According to GGA-PBEsol, ScGaAlN3 [I4mm, tetragonal] ((001)-plane biaxial strain: -3%, cell clamped out of plane) (remark: doubtful) has a mean electron effective mass of 0.18 electron masses.
At the GGA-PBE level, Mg2C2O3Se3 [C2, monoclinic] (fixed Mg2C2O3S3 cell) (remark: doubtful) shows a mean electron effective mass of 1.80 electron masses.
According to r²SCAN, GeSiN2O [Cm] (-1.5% biaxial strain in the (100) plane) has a mean electron effective mass of 0.41 electron masses.
According to GGA-PBE, Cd3STe2 [Cm, monoclinic] ((001) plane strained biaxially by -1.2%) (remark: doubtful: the gap is so narrow that the bands may be inverted) has a mean electron effective mass of 0.06 electron masses.
At the BLYP level, NaAuRe2O8 [I-4] (at 6 GPa) shows a mean electron effective mass of 0.79 electron masses.
According to LDA, copper diphosphide [P2_1/c, monoclinic] (applied [010]–[001] shear of +0.75%) (remark: doubtful) has a mean electron effective mass of 0.36 electron masses.
At the GGA-PBE level, scandium orthoaluminate [I4/mcm, tetragonal] shows a mean electron effective mass of 1.25 electron masses.
According to GGA-PBEsol, potassium fluoride [Fm-3m, cubic] (-2% [001] uniaxial strain) has a mean electron effective mass of 0.54 electron masses.
According to GGA-PBEsol, ordered Zn0.8Cd0.2S [I-4m2, tetragonal] has a mean electron effective mass of 0.16 electron masses.
At the GGA-PBE level, monoclinic zirconium(IV) oxide [P2_1/c, monoclinic] (-1% [001] uniaxial strain) shows a mean electron effective mass of 1.39 electron masses.
At the GGA-PBE level, Al4PAsSb2 [P3m1, trigonal] shows a mean electron effective mass of 0.20 electron masses.
At the r²SCAN level, Na4FeO3 [Cc, monoclinic] shows a mean electron effective mass of 0.48 electron masses.
According to GGA-PBEsol, M'-yttrium orthotantalate ((100) plane strained biaxially by +2%) (remark: doubtful: the differences between the cells may be largely numerical noise or rounding) has a mean electron effective mass of 1.75 electron masses.
According to SCAN, a sheet of Bi2Te2Se (-0.8% biaxial strain in its plane) has a mean electron effective mass of 0.10 electron masses.
According to GGA-PBEsol, MgZn2O3 [Cm] (+1.2% biaxial strain in the (100) plane) has a mean electron effective mass of 0.21 electron masses.
As measured, unstrained Si (phase not stated) has an electron mass of 0.19 m_e (light electrons (smaller of two masses)). According to r²SCAN+rVV10, open-framework Si (Si24) [Cmcm] (-3% biaxial strain in the (100) plane) has a mean electron effective mass of 0.29 electron masses.